Computed values

Ta4N5 (I4/m), N-site Ni, lowest-energy inequivalent site; r2SCAN meta-GGA; Ni Bader charge -0.30 e; local magnetic moment on Ni 0 Bohr magnetons; trace of the relaxation volume tensor 2.5 Å³; shortest Ni-N interatomic distance 2.31 Å; shortest Ni-Ta interatomic distance 2.52 Å